Simulation summary

Within r2SCAN, a sulfur-for-iodine substitution (site 2 of 2) in Ga1 I3 Na2 (space group Immm) (1-in-27 replacement) is found to have a net spin moment of the cell of 1 μB and a largest spin moment on one atom of 0.115 μB.
Within HLE16, Ga substituting for Hg in Hg2ZnS3 (space group C2) (12.5% Ga) is found to have a net spin moment of the cell of 0.998 μB and a largest spin moment on one atom of 0.302 μB.
A neutral lead vacancy (4-fold site) in F7 I1 Pb4 (space group Cmcm) (calculated in a cell of 24 atoms) was studied in PBEsol (remark: doubtful: the moment doesn't fit the electron count, so bands are partly filled on this k-mesh), where its net spin moment of the cell equals 1.125 μB and its largest spin moment on one atom equals 0.393 μB.
Within r²SCAN+rVV10, P substituting for Se in In2SeS (space group P-6m2) (12.5% P) (remark: doubtful: the moment doesn't fit the electron count, so bands are partly filled on this k-mesh) is found to have a net spin moment of the cell of 0.781 μB and a largest spin moment on one atom of 0.134 μB.
Within r²SCAN+rVV10, a nitrogen-for-selenium substitution (site 5 of 7) in Re1 S1 Se7 W3 (space group Pm) (with 7.14% nitrogen) (remark: doubtful) is found to have a net spin moment of the cell of 0.376 μB.
A molybdenum-for-indium substitution (site 1 of 3) in In7 Te10 (space group R32) (1-in-14 replacement) was studied in PBEsol, where its net spin moment of the cell equals 1 μB and its largest spin moment on one atom equals 0.730 μB.
Within r2SCAN, a neutral bismuth vacancy in Bi2 Sr3 (space group R$\bar{3}$c) (calculated in a cell of 30 atoms) is found to have a net spin moment of the cell of 1 μB and a largest spin moment on one atom of 0.051 μB.
Within BLYP, a neutral Hg vacancy in HgMnO3 (space group R-3) (40-atom cell) (remark: doubtful: the moment doesn't fit the electron count, so bands are partly filled on this k-mesh) is found to have a net spin moment of the cell of 1.61 μB and a largest spin moment on one atom of 2.308 μB.
Within PBEsol, a chlorine-for-tellurium substitution (site 1 of 3) in Cd5 Mg1 Te6 (space group P$\bar{4}$m2) (1-in-12 replacement) (remark: doubtful) is found to have a net spin moment of the cell of 0.233 μB and a largest spin moment on one atom of 0.016 μB.
Within WC, an indium-for-germanium substitution in post-perovskite MgGeO$_{3}$ (space group Cmcm) (with 8.33% indium) is found to have a net spin moment of the cell of 0.998 μB and a largest spin moment on one atom of 0.084 μB.
Within PBEsol, an yttrium-for-strontium substitution in Br4 Ra1 Sr1 (space group R$\bar{3}$m) (1-in-4 replacement) (remark: doubtful: the moment doesn't fit the electron count, so bands are partly filled on this k-mesh) is found to have a net spin moment of the cell of 0.794 μB and a largest spin moment on one atom of 0.470 μB.
A carbon-for-selenium substitution in zinc-blende ZnSe (space group F$\bar{4}$3m) (1-in-16 replacement) was studied in r²SCAN+D3(BJ) (remark: doubtful: the moment doesn't fit the electron count, so bands are partly filled on this k-mesh), where its net spin moment of the cell equals 0.889 μB and its largest spin moment on one atom equals 0.283 μB.
Within revTPSS, a tungsten-for-rhenium substitution (7-fold site) in I3 Re1 (space group P2$_{1}$/m) (1-in-6 replacement) is found to have a net spin moment of the cell of 1 μB and a largest spin moment on one atom of 0.348 μB.
A phosphorus-for-oxygen substitution in wurtzite BeO (1-in-36 replacement) was studied in TASK, where its net spin moment of the cell equals 1.005 μB and its largest spin moment on one atom equals 0.360 μB.
A barium-for-potassium substitution in Ge1 K1 Rb1 Zn1 (space group Amm2) (1-in-8 replacement) was studied in PBEsol (remark: doubtful), where its net spin moment of the cell equals 0.250 μB and its largest spin moment on one atom equals 0.020 μB.
A neutral tin vacancy (site 1 of 4) in a sheet of Mg1 O6 Sn4 Zn1 (calculated in a cell of 36 atoms) was studied in PBEsol, where its net spin moment of the cell equals 2 μB and its largest spin moment on one atom equals 0.107 μB.
A phosphorus-for-selenium substitution (site 1 of 3) in Cd1 Hg3 Se4 (space group Pmn2$_{1}$) (1-in-16 replacement) was studied in PBEsol (remark: doubtful), where its net spin moment of the cell equals 0.453 μB and its largest spin moment on one atom equals 0.060 μB.
Within AK13, Ru substituting for W in tetragonal WO3 (space group P4/ncc) (1 in 8) (remark: doubtful: the moment doesn't fit the electron count, so bands are partly filled on this k-mesh) is found to have a net spin moment of the cell of 1.778 μB and a largest spin moment on one atom of 1.031 μB.
Within optB88-vdW, a tantalum-for-arsenic substitution (6-fold site) in alpha-As$_{2}$Te$_{3}$ (1-in-12 replacement) (remark: doubtful: the moment doesn't fit the electron count, so bands are partly filled on this k-mesh) is found to have a net spin moment of the cell of 0.527 μB and a largest spin moment on one atom of 0.231 μB.
A carbon-for-nitrogen substitution (site 5 of 6) in Al5 Ga1 N6 (space group P3m1) (with 5.56% carbon) was studied in mBJ, where its net spin moment of the cell equals 1 μB and its largest spin moment on one atom equals 0.361 μB.
Within r2SCAN, an antimony-for-aluminum substitution in Al1 Co1 Mn2 (space group F$\bar{4}$3m) (with 25% antimony) is found to have a net spin moment of the cell of 34 μB and a largest spin moment on one atom of 3.746 μB.
Within MS0, a bismuth-for-aluminum substitution in A15 V$_{3}$Al (1-in-8 replacement) (remark: doubtful) is found to have a net spin moment of the cell of 10.68 μB.
A neutral arsenic antisite on the aluminum site (site 4 of 7) in Al7 As1 P6 (space group R3m) (calculated in a cell of 56 atoms) was studied in AM05, where its net spin moment of the cell equals 0.000 μB and its largest spin moment on one atom equals 0.000 μB.
A neutral cadmium vacancy (site 2 of 2) in Cd1 O1 (space group Pmmn) (calculated in a cell of 24 atoms) was studied in r2SCAN, where its net spin moment of the cell equals 2 μB and its largest spin moment on one atom equals 0.501 μB.